Calculated properties

Crystal & Space group & Theory & Lattice thermal conductivity κa at 300 K (Boltzmann transport, HSE06 hybrid functional) [W/m-K] & Lattice thermal conductivity along the b axis at 300 K from the Boltzmann transport equation with HSE06 [W/m-K] & Component of the lattice thermal conductivity tensor along c at 300 K (DFT-HSE06, BTE) [W/m-K] & Phonon mean free path at which the normalized cumulative κL reaches 0.5 (BTE with HSE06, T = 300 K) [nm] & Orientation-averaged phonon thermal conductivity at 300 K excluding phonon-isotope scattering (BTE with the HSE06 hybrid functional) [W/m-K] & Four-phonon scattering rate normalized to the total rate for heat-carrying phonons at 300 K (BTE at the HSE06 level) [%] \\
\hline
Ca3UO6 & R-3 & DFT-HSE06 & 5.58 & 5.58 & 5.51 & 44.4 & 5.57 & 3.6 \\
CaMg2Ga2N4 & Cm & DFT-HSE06 & 7.48 & 14.31 & 8.20 & 47.5 & 10.45 & 5.4 \\